| formula | case | functional | remark | result |
|---|---|---|---|---|
| clean W(110) | reaction Hf(NMe2)4 → Hf(NMe2)3* + NMe2* (Hf(NMe2)4 = tetrakis(dimethylamido)hafnium) at a full inhibitor layer of tris(dimethylamino)(methyl)silane (bound by SiMe(NMe2)3 → SiC5H15N2* + C2H6N*; 1.3 per nm²), 1.48 nm² periodic slab model | r²SCAN+rVV10 | the inhibitors move aside, over an unknown barrier | reacting Hf-N distance at the transition state 2.71 angstrom; reacting N-W distance at the transition state 2.21 angstrom |
| clean Ru(0001) | reaction Hf(NMe2)4 → Hf(NMe2)3* + NMe2* (Hf(NMe2)4 = tetrakis(dimethylamido)hafnium) at a full inhibitor layer of benzenethiol (bound by PhSH → C6H5S* + ½ H2; 1.9 per nm²), 1.57 nm² periodic slab model | r²SCAN+rVV10 | an unconfirmed saddle; the inhibitors move aside, over an unknown barrier | reacting Hf-N distance at the transition state 2.81 angstrom; reacting N-Ru distance at the transition state 2.19 angstrom |